DFT results

Li substituting for Ni in NiWO4 (P2/c) (1 in 4) was studied in DFT-PBEsol (remark: not the ground state), where its largest spin moment on one atom equals 1.312 μB.

a (11-20)-oriented ordered In0.5Al0.5As surface (P3m1) (t_film = 4.1 Å) was studied in HLE16, where its computed smallest direct gap equals 2.675 eV.